Simulation summary

We ran r2SCAN meta-GGA on an O atom (bonded to 3 Ga; 3.74 Å from the defect) at an O vacancy (charge +2; the missing O was bonded to 4 Ga; nearest metals Ga at 2.1 Å, Ga at 2.1 Å, Ga at 2.3 Å, Ga at 2.4 Å and Ga at 3.1 Å) in Ga2O3 with an amorphous structure (remark: not checked against measurements; a learned potential made the glass; without the cell's charged background, about 0.2 eV higher per unit of positive charge; with the core hole its sign may differ) and found that its initial-state O 1s binding energy relative to the average for oxygen in the defect-free film is 0.69 eV and its O 1s binding energy shift in the initial-state approximation, relative to the same atom without the defect is 0.18 eV.
When interstitial Ag in α-Al2O3 (R-3c) (charge +2, spin 1/2, about Ci symmetry, nucleus: O with 4 Al at 1.92 to 2.10 Å and 1 Ag at 2.07 Å, 2.07 Å from the atom with the most spin, mean of 4 alike) is calculated with r2SCAN on HSE06 geometries, the site spin magnetisation (Voronoi-cell integration) is 0.137 electrons.
We ran r2SCAN ΔSCF on the Ag_Cd defect in zinc-blende cadmium telluride (charge -1, atom: Te with 1 Ag at 2.79 Å and 3 Cd at 2.80 Å, 2.8 Å from the defect) (remark: such values missed their lab check, which had only other elements) and found that its Te 3d core-level shift (CLS) referenced to the ideal bulk crystal is -0.49 eV, its initial-state contribution to the Te 3d core-level shift relative to the perfect crystal is -0.49 eV and its final-state relaxation contribution to the Te 3d BE shift from the perfect-lattice value is 0.00 eV.
We ran r2SCAN + harmonic transition-state theory on a Si dangling bond back-bonded to three O atoms near the interface of SiO2 on Si0.5Ge0.5(001) strained to Si (3.6 Å into the amorphous SiO2 from interface 2, total charge 0, reaction: Si• + H2S → Si-SH + H) (remark: one path at one site in one model; an end point may not be fully relaxed; only H's modes are counted, with one too many at the saddle; no tunnelling; not checked against measurements) and found that its forward H/D kinetic isotope effect at 125 °C is 2.8, its forward H/D kinetic isotope effect at 400 °C is 1.6, its reverse-rate isotope ratio, H over D, at T = 125 °C is 0.9 and its reverse-rate isotope ratio, H over D, at T = 400 °C is 1.0.
When interstitial Ni at the Ga core of the 90° Shockley partial in GaAs (F-43m) (Burgers vector 1/6⟨112⟩, line along ⟨110⟩, glide plane (111), core structure: glide set, with the double-period reconstruction, one defect per 16.0 Å of line) is calculated with r2SCAN meta-GGA, the distance between nickel and its closest atom in the bulk, charge 0 is 2.39 Å, the Löwdin atomic charge on Ni in the bulk (q = 0) is 0.48 e and the relaxation volume in the bulk, charge state 0 is 7.4 Å³.
We ran HSE06 hybrid DFT on Ga on Hf's site next to a vacancy of O in HfZrO4 (Pc) (polar orthorhombic phase, Hf and Zr in alternate (001) planes, charge -2, spin 1/2, on the O site with 2 Hf and 1 Zr at a mean 2.11 Å, about C1 symmetry, nucleus: O with 2 Zr at 2.10 to 2.15 Å and 1 Hf at 2.14 Å, 4.08 Å from the atom with the most spin) and found that its oxygen-17 hyperfine interaction tensor eigenvalue closest to zero is -11.4 MHz, its intermediate-magnitude principal value of the ¹⁷O hyperfine tensor is -11.6 MHz, its ¹⁷O A-tensor eigenvalue of largest magnitude is -16.7 MHz and its core spin-polarisation contribution to A_iso(¹⁷O) is 1.16 MHz.
We ran r2SCAN-D4//ωB97X-D3(BJ) on the reactant complex of the gas-phase protolysis Rh(acac)(cod) + H2O2 → Rh(OOH)(cod) + Hacac (singlet; Hacac: acetylacetone (enol), acac: acetylacetonate, cod: 1,5-cyclooctadiene) (remark: not checked against measurements) and found that its enthalpy relative to the separated reactants at 298 K is -31.8 kJ mol⁻¹.
We ran rev-vdW-DF2 with HSE06 band edges on Li on Si's site in ZrSiO4 (I41/amd) (with the pure elements as reservoirs) (remark: an unsure finite-size correction; not checked against measurements) and found that its formation energy ΔE_f with the Fermi level at the center of the bandgap is 5.70 eV and its most stable charge state with the Fermi level at midgap is -3 e.
When Al(CH3)2Cl* + RuCl4* -> Al(CH3)2Cl2* + RuCl3* on Al/Ru-terminated RuAl (110) is calculated with rev-vdW-DF2 (remark: this method missed its lab check; close to its periodic image, so may depend on the cell's size; only an estimate, as no saddle converged; further bonds break past the saddle), the activation energy relative to the separately adsorbed reactants is 1.47 eV.
We ran ωB97M-V/SMD//B3LYP-D4 with no outer waters on aqueous [Ru(NO3)2(H2O)4] (octahedral, singlet, ligand bound by 2 O; ligand, in any protonation state: nitrate) and found that its IAO-derived charge on the ruthenium atom is 0.91 e, its ⟨q_IAO(NO3)⟩ per ligand is -0.74 e, its ⟨q_IAO⟩ of the H₂O ligands is 0.14 e and its intrinsic atomic orbital (IAO) charge of the most positive hydrogen is 0.436 e.
When the Rh_i defect in 4H-silicon carbide (P63mc) (4H polytype, charge +2, spin 1/2, about Cs symmetry, nucleus: Si with 4 C at 1.87 to 1.90 Å, 4.02 Å from the atom with the most spin, mean of 2 alike) is calculated with HSE06 hybrid DFT, the site spin magnetisation (Voronoi-cell integration) is 0.006 electrons, the local s-channel spin population (PAW-sphere projection) is 0.002 electrons and the N_p↑ − N_p↓ in the atom's PAW sphere is 0.004 electrons.
We ran r2SCAN+rVV10 on a loss peak (mostly the umbrella of CH3 bonded to C) in the infrared difference spectrum (after less before, reacting groups only, field normal to the surface, 20 cm-1 line width) of the step O-H* + O-SiH2(NHtBu)* → (O)2SiH2* + tBuNH2 (earlier: SiH2(NHtBu)2 binds at O-H and loses NHtBu as tBuNH2) on amorphous InGaZnO4 with a surface OH density of 6.9 nm⁻² (simulation cell of 1.2 nm²) (remark: not checked against measurements; one small patch, and a learned potential made the glass; the product may have lower forms) and found that its lost infrared intensity, normalised to one cell and quoted for a single line of matching height is 10 km/mol.
We ran r2SCAN+rVV10//rev-vdW-DF2 on the reaction CH2C(CH)O* → CH2C(C)O* + H* on Al/Cu-terminated η2-CuAl(001) (axes b < c < a) (remark: the same calculation in rev-vdW-DF2 missed its lab check) and found that its forward barrier E_a,fwd, referenced to the adsorbed reactant is 1.44 eV.
We ran HSE06 hybrid DFT on an added O atom (bonded to 1 O at 1.46 Å and 3 Al at 2.05 to 2.12 Å; 2.9 Å into the amorphous Al2O3 from the interface) at interstitial O (charge 0; 2.9 Å into the amorphous Al2O3 from the interface) in a stack of amorphous Al2O3 on amorphous InGa3Zn2O8 (remark: one small model of the interface; includes a wider rearrangement of the stack) and found that its ground-state IAO charge of O is -0.45 e.
When the Pd_Zn defect in MgZnO2 (Pmc21) (alloy with ordered site occupancies) is calculated with DD-RSH-CAM, the highest stable charge state is 2 e and the lower limit of the stable charge states is -1 e.
When the band of the O-C stretch of CH3 bonded to O (one mode per cell) at the reacting site before the step OMe* + H* → MeOH (earlier: MeOH dissociates at a bond to H) on bare Mo(110) (1.1 nm² cell) is calculated with rev-vdW-DF2 (remark: not checked against measurements), the IR intensity per cell from the dynamic dipole normal to the surface is 46 km/mol.
When a surface O atom (bonded to 3 In, and to Hf of the adsorbate; 0.2 Å above the adsorbate-free surface's top heavy atom) beside intact adsorbed HfCl4 on In2O3(111) (bixbyite, clean surface) (adsorbate coverage of 0.56 per nm²) is calculated with r2SCAN on r2SCAN+rVV10 geometries (remark: partly dissociated, with a bond stretched by over 18%; at best metastable, as a reacted form is lower), the Bader charge on O in the ground state is -1.28 e and the Q_Bader of O (final state, incl. core-hole charge) is -0.80 e.
We ran r2SCAN+rVV10 on the etch step CHF3(g) → CF2 (near the surface, with no covalent bond to it) + F (on 1 C) + H (on 1 C) (CHF3 breaking its C-F bond) on bare diamond(100)-(2×1) with unbuckled dimers (in-plane cell area of 1.01 nm²) (remark: its k-points omit Γ, so the gap may be too wide; other bonds change too; r2SCAN+rVV10's magnetism here may be an artefact) and found that its calculated E_g of the thin slab at the TS, surface states included is 1.45 eV.
When the reaction ZnEt2 → ZnEt* + Et* (dissociative adsorption) on clean m-ZrO2(-111) (simulation cell of area 1.33 nm²) is calculated with r2SCAN+rVV10 (remark: the saddle may be that of another motion), the ΔZPE (adsorbed reactants → transition state) is -0.02 eV and the ΔE_ZPE of the TS, referenced to infinitely separated reactants is -0.02 eV.
We ran r2SCAN ΔSCF on Cl on Se's site next to Li on Zn's site in zinc-blende ZnSe (F-43m) (charge 0, atom: Cl with 1 Li at 2.46 Å and 3 Zn at 2.57 to 2.58 Å, part of the defect) (remark: such values missed their lab check, which had only other elements) and found that its Cl 2p BE shift referenced to the chlorine-on-selenium defect with charge +1 is -0.26 eV, its Cl 2p BE shift due to initial-state effects, relative to the Cl-on-Se defect at q = +1 is -0.42 eV and its Cl 2p XPS shift due to final-state effects (referenced to chlorine substituting for selenium in the +1 charge state) is 0.16 eV.
When the nearest metal to an H on metal at interstitial H (charge -1) in amorphous ternary oxide containing indium and zinc in a mole ratio of 5 to 1 is calculated with LAK ΔSCF on r2SCAN geometries (remark: not checked against measurements; a learned potential made the glass; without the cell's charged background, about 0.2 eV higher per unit of positive charge; some sites include a lasting rearrangement of the glass; most sites probably have a lower form), the ΔE_B(Zn 2p) relative to the Zn average in the defect-free film (mean of 5 sites where the atom is Zn) is -0.11 eV, the minimum Zn 2p core-level shift (CLS) across 5 Zn sites, referenced to the mean Zn binding energy in the defect-free film is -0.32 eV and the E_b(Zn 2p, highest of 5 Zn sites) − E_b(Zn 2p, defect-free film mean) is 0.10 eV.
When the gas-phase abstraction WH2Cp2 + Br → WHCp2 + HBr is calculated with transition-state theory with Eckart tunneling on ωB97M-V//ωB97X-D3(BJ) (remark: not checked against measurements; in ωB97M-V at 300 °C it's limited by collisions, so only an upper bound; overstated, as the saddle lies below the reactants; strong spin-orbit coupling is left out), the log10 of the ratio of reaction rate to collision rate at 100 °C in the high-pressure limit is 0.0, the log10 of the ratio of reaction rate to collision rate at 200 °C in the high-pressure limit is 0.0, the log10 of the ratio of reaction rate to collision rate at 300 °C in the high-pressure limit is 0.0 and the log10 of the ratio of reaction rate to collision rate at 400 °C in the high-pressure limit is 0.0.
When the reaction TiI4(g) + 5 SiH4(g) → TiSi2(s) + 3 SiH3I(g) + 11/2 H2(g) + 1/2 I2(g) is calculated with ωB97M-V with measured sublimation enthalpies and rev-vdW-DF2's formation energy of the solid (remark: this method missed its lab check), the enthalpy of reaction at 298 K is -0.75 eV.
When the oxygen vacancy near the interface of nitridation-treated SiO2 on the polar surfaces of 4H-SiC (2.3 Å into the amorphous SiO2 from interface 1, the Si face, (0001), of 4H-SiC against nitrided SiO2, total charge +1, reaction: Si-H-Si → Si-Si + H on a nearby anion) is calculated with HSE06 + transition-state theory with a kT/h prefactor (remark: one path at one site in one model; a higher saddle may be missing; the products have a lower arrangement; not checked against measurements), the log10 k_−1 (k_−1 in s⁻¹, reverse step, ZPE-corrected) at 125 °C is -3.5 and the log10 k_−1 (k_−1 in s⁻¹, reverse step, ZPE-corrected) at 400 °C is 3.4.
We ran DFT (PBEsol) on Mn diffusion along the coincident-site Cu(111)/TaN(0001) heterointerface (Ta-terminated, WC-type TaN) (lattices matched 4:3 by surface cells, in-plane rotation 30°, TaN lattice strained to fit by -0.6% and -0.6%) (remark: the same calculation in r2SCAN missed its lab check; an idealized interface) and found that its Mn–V pair migration energy along [-101] (Cu sites) is 0.58 eV and its Mn–V pair migration energy along [1-21] (Cu sites) is 0.58 eV.
When the V_N–O complex in Nb4N3 (I4/mmm) (lowest-energy N site) is calculated with RPBE on rescaled r2SCAN geometries (remark: not checked against measurements; the lowest interstitial has a host atom off its site, which may take a high barrier to reach; in the undisturbed crystal it would dissolve less, bind to vacancies more strongly and perhaps move faster), the common logarithm of the vacancy content per matrix atom that puts half of the O in O–vacancy complexes at 100 °C is -14.2, the common logarithm of the vacancy content per matrix atom that puts half of the O in O–vacancy complexes at 400 °C is -7.8 and the common logarithm of the vacancy content per matrix atom that puts half of the O in O–vacancy complexes at 800 °C is -4.8.
We ran ωB97M-V/C-PCM//B3LYP-D4 on HF-assisted hydrolysis of the Si–O bond in the SiO2 cluster model Si(OH)2F-OSi(OH)3 in aqueous solution (extra explicit waters: 3, etchant: 1 M, mechanism: associative) (remark: this method missed its lab check; the change with temperature is unreliable) and found that its per-bond log10 TST rate (rate in s⁻¹) for 1 M etchant at T = 80 °C is 0.0.
When the reaction AlCl3(g) → AlCl2* + Cl* (dissociative adsorption; AlCl2 goes to the Ge rest atom and Cl to the Ge adatom) at an adatom and the nearest rest atom (bare Ge and bare Ge) on bare Ge(111)-(2×2) surface with adatoms (surface supercell of 1.66 nm²) is calculated with transition-state theory on r2SCAN+rVV10 (remark: this method missed its lab check on barriers; the saddle may be that of another motion), the log10 k (s⁻¹) for barrier crossing from the adsorbed state, 300 °C is 4.7, the log10 k (s⁻¹) for barrier crossing from the adsorbed state, 400 °C is 5.9 and the log10 k (s⁻¹) for barrier crossing from the adsorbed state, 500 °C is 6.7.
We ran optB88-vdW//rev-vdW-DF2 on the reaction SiH3Cl* → SiH3* + Cl* on Co/Si-terminated CoSi(100) precovered with 8.5 Cl per nm² (1.17 nm² cell) (remark: the same calculation in rev-vdW-DF2 missed its lab check on clean surfaces' barriers; the surface itself rearranges; an adsorbed state may be short-lived; the saddle has no imaginary mode on a rigid slab; the layer rearranges into a higher form than its reference, and a lower one may exist) and found that its forward barrier E_a,fwd, referenced to the adsorbed reactant is 3.68 eV.
When the (V_Zn + Cu_Zn) complex in B4 zinc(II) oxide (N↑ − N↓ equivalent to 2 μB at q = -1 and 1 μB at q = -2, higher-lying local minimum at q = -1) is calculated with HSE06 + one-dimensional multiphonon theory (remark: the carrier changes its orbital on the way; from an extrapolated curve; such values missed their lab check badly, and real capture can be far faster), the direct multiphonon hole capture cross-section at 300 K, charge state -2 is 1.3e-14 cm², the direct multiphonon hole capture cross-section at 150 K, charge state -2 is 1.2e-14 cm², the direct multiphonon hole capture cross-section at 450 K, charge state -2 is 1.7e-14 cm², the direct multiphonon rate coefficient for hole capture at T = 300 K into the defect with initial charge q = -2 is 1.2e-07 cm³/s and the E_a of the hole-capture cross-section σ_p(T) around 300 K (initial charge state q = -2) is 0.01 eV.
When the (V_O + Mg_Ti) complex in rutile titania (charge +1, spin 1/2, about C1 symmetry, nucleus: Ti with 6 O at 1.82 to 2.24 Å, 2.24 Å from the atom with the most spin) is calculated with DD-PBE0 on HSE06 geometries (remark: this charge is never the stable one), the isotropic hyperfine parameter a for ⁴⁷Ti is 1.82 MHz, the dipolar hyperfine constant T for ⁴⁷Ti (A∥ = a_iso + 2T) is -0.09 MHz, the quadrupole coupling constant eQV_zz/h for titanium-47 is -21.3 MHz and the site spin magnetisation (Voronoi-cell integration) is -0.014 electrons.
When the aqueous cleavage of the Sc-O bond of ScCl2(H2O)-OSc(OH)2(H2O) (a cluster model of Sc2O3) by HCl (3 further explicit waters, etchant at 1 mol/L, its parts already together, a path on which the metal first binds the new group) is calculated with PBE0-D3(BJ)/SMD//B3LYP-D4 (remark: this method missed its lab check; the metal has fewer neighbors than in many solids, so may react far more easily than its film; the metal may hold too few waters; ωB97M-V's barriers on metals are below measured ones; forms with a further bridge, which can be much lower, were left out), the ΔG‡ at 25 °C (maximum rise in G from the reactants or any prior minimum) is 51.9 kJ mol⁻¹ and the log10(k_Eyring/s⁻¹) per bond at 25 °C with 1 mol/L pre-associated etchant is 3.7.